formula, symmetry, functional, result
CaY3ScSi3, "P-31m, trigonal", "r2SCAN, from the Fermi surface", mean plasma frequency 1.08 eV
CaGa2Al, "I41/amd, tetragonal", r2SCAN+rVV10, computed band gap 0.00 eV
CoTaO4, "P2/c, monoclinic", r2SCAN meta-GGA, magnetic moment 0.00 μB per atom
anti-Ruddlesden-Popper Sr4Sb2O, "I4/mmm, tetragonal", r2SCAN+rVV10, "lowest optical vibration at Γ 10 cm⁻¹; highest vibration at Γ, with the longitudinal shift 348 cm⁻¹; mean frequency of the polar vibrations 10 cm⁻¹"